PBE0-D3(BJ)//ωB97X-D3(BJ) gives Cl⁻ formation from gas-phase CaCl by electron attachment with loss of atomic Ca (remark: not checked against measurements) a 0 K thermochemical threshold energy of 0.77 eV.